Within TM, Ga_{Ti} in monoclinic Ba2TiO4 (sublattice concentration 1/4) (remark: doubtful: it includes the strain energy of another functional's geometry) is found to have a substitutional energy of 5.68 eV.
The (111) surface of Co3Pd (Pm-3m) (8.3 Å film) was studied in v2-sregTM, where its D(E) averaged from about 0.2 eV below to about 0.2 eV above EF equals 0.906 states/eV per atom, its spin polarisation of the electronic states near the Fermi level equals -70.84 % and its maximum site-projected spin moment equals 1.933 μB.
Within DFT-r2SCAN, Y7ScO12 (Pm) is found to have an effective mass of electrons of 0.79 m0.
The (11-20) face of TaCu2 (P6/mmm) (film thickness 6.3 Å) was studied in rev-vdW-DF2, where its D(E) averaged from about 0.2 eV below to about 0.2 eV above EF equals 0.924 states/eV per atom.
Mg4CuZn (I422) was studied in r²SCAN+D3(BJ), where its ΔEf equals -0.08 eV per atom.
A film, in (10-10) orientation, of Cu5Al (film thickness ca. 8 Å, Miller–Bravais indices {11-20} in the hexagonal parent, Co substitution at the outermost Cu positions) was studied in DFT-PBEsol, where its computed energy band gap equals 0.00 eV.
Within PET-MAD-S 1.6 (machine-learned potential), the (100) face of Sc2AlN3 (P2_1/m) (film thickness 10.6 Å) is found to have a surface formation energy of 3.84 J/m2.
Within PET-OMat-S (machine-learned potential), CoRh4PtNi2 (Cm) is found to have a transverse acoustic velocity vT in polycrystalline form of 2.972 km/s and a Debye temperature from elastic constants of 416.2 K.
Within DFT-HSE06, ordered InP0.125As0.875 (Pm) is found to have a computed largest energy gap near the Fermi level of 0.508 eV and a computed gap between the highest occupied and lowest unoccupied levels of 0.508 eV.
Within WC, the (10-10) surface of Fe3Co2Pt (P-3m1) (14.0 Å film) is found to have a net magnetic moment μ of 2.00 Bohr magnetons per atom.
Within DFT-r2SCAN, a neutral S-on-As antisite in NiAsS (P213) (24-atom cell) is found to have a mean radial displacement of the defect's first coordination shell (positive outward) of -0.057 Å and a largest host-atom relaxation distance of 0.112 Å.
Within DFT-PBEsol, a film, in (010) orientation, of RhCu5 (approx. thickness 7 Å, Ni instead of the outermost Cu) is found to have a D(E) averaged from about 0.2 eV below to about 0.2 eV above EF of 1.435 states/eV per atom, a spin polarisation of the electronic states near the Fermi level of -59.93 % and a maximum site-projected spin moment of 0.722 μB.
Within DFT-r2SCAN, the (100) face of Ta3WMo2 (Cmmm) (film thickness 9.2 Å) (remark: doubtful) is found to have a D(E) averaged from about 0.2 eV below to about 0.2 eV above EF of 0.807 states/eV per atom.
Within SevenNet-0 (machine-learned potential), BaPdIn (P-62m) is found to have a ΔEf of -0.62 eV per atom.
A film, in (10-10) orientation, of La6AlSb2 (thickness ≈ 7 Å, indices referred to the ordered cell, Lu substituted for the outermost La) was studied in DFT-HSE06, where its computed energy band gap equals 0.00 eV.
Within r²SCAN+D3(BJ), a 2D form of ordered ReS0.5Se1.5 (P-1) (3-layer) is found to have a valence band maximum below the vacuum level of 5.46 eV.
ScAlSe2Te (Imm2) was studied in DFT (LDA), where its mean atomic volume equals 24.5 Å3/atom.
V_{Sn}^{0} in Ti2Ir2Sn (P4/mbm) (30-atom supercell) was studied in DFT-HSE06, where its D(E) averaged from about 0.4 eV below to about 0.4 eV above EF equals 0.370 states/eV per atom.
Within RPA@r²SCAN, Ti2Ni5Pd (I4/mmm) is found to have a ΔEf of -0.43 eV per atom.
Within DFT-r2SCAN, In_{Ti} (site 1 of 2) in La2Ti2SiO9 (C2/m) (sublattice concentration 1/4) is found to have a unit-cell edge length a of 17.17 Å, a lattice parameter b of 5.881 Å, a c of 7.634 Å, an avg. dopant–NN distance (6 neighbors) of 2.108 Å and a relative change in mean atomic volume of 2.420 %.
Within DFT-r2SCAN, Ta substituting for Mg in geikielite (MgTiO3) (R-3) (1 in 14) is found to have a unit-cell edge length a of 5.070 Å, a c of 13.93 Å, an avg. dopant–NN distance (6 neighbors) of 2.005 Å and a relative change in mean atomic volume of 0.971 %.
Within DFT-PBEsol, the (100) face of tetragonal BaO2 (I4/mmm) (film thickness 20.8 Å) is found to have a surface formation energy of 1.00 J/m2.
Within SevenNet-l3i5 (machine-learned potential), RuCo3Ni2Cu2 (P-1) is found to have a bulk modulus of 222 GPa.
In the lab, undoped PbSnS2 (Pnma) shows an optical gap of 1.05 eV. V_{Pb}^{0} in PbSnS2 (P-1) (32-atom supercell) was studied in DFT-r2SCAN (remark: doubtful: the cells may differ in a second way, such as a distortion that only some of them made, so their differences needn't come from the stated change), where its computed largest energy gap near the Fermi level equals 0.326 eV and its computed gap between the highest occupied and lowest unoccupied levels equals 0.326 eV.
Within DFT-PBEsol, V_{Pt}^{0} (next to 8 Pt and 4 Rh) in RhPt6Au (P4/mmm) (32-atom supercell) is found to have a D(E) averaged from about 0.4 eV below to about 0.4 eV above EF of 1.398 states/eV per atom.
FeNi6Ga (P4/mmm) was studied in PBEsol+DMFT, where its maximum long-time d-shell magnetic moment in the paramagnetic phase equals 2.479 μB and its maximum instantaneous local moment of a d shell equals 2.726 μB.
Within DFT-PBEsol, the (001) face of Y5InTe4 (I4/m) (film thickness 9.1 Å) is found to have a D(E) averaged from about 0.2 eV below to about 0.2 eV above EF of 0.436 states/eV per atom.
V_{H}^{0} in BeH2 (I-42d) (48-atom supercell) was studied in v2-sregTM (remark: doubtful), where its computed largest energy gap near the Fermi level equals 1.682 eV.
Sc3Hf2ZrIr6 (Cmmm) was studied in DFT-PBEsol, where its D(E) averaged from about 0.4 eV below to about 0.4 eV above EF equals 0.561 states/eV per atom, its G_Hill equals 77.47 GPa, its Young's modulus (Voigt–Reuss–Hill average) equals 204.5 GPa, its max. Γ phonon freq. (computed cell) equals 286.6 cm^-1, its ΔH_mix relative to ScHfIr2 (P4/mmm) and ScZrIr2 (P4/mmm) equals 1.307 meV per atom and its VRH Poisson's ratio equals 0.320.
Within DFT (LDA), a 2D form of Bi2Se2Te (R3m) (2-layer) (remark: doubtful) is found to have a valence band maximum below the vacuum level of 5.20 eV.
Within DFT-PBEsol, the (11-20) face of Mg2NiSi (P6_3/mmc) (film thickness 8.2 Å) is found to have a surface formation energy of 1.18 J/m2.
The (11-20) face of YNi4GaAl2 (R-3m) (film thickness 6.0 Å) was studied in HISS, where its D(E) averaged from about 0.2 eV below to about 0.2 eV above EF equals 0.418 states/eV per atom.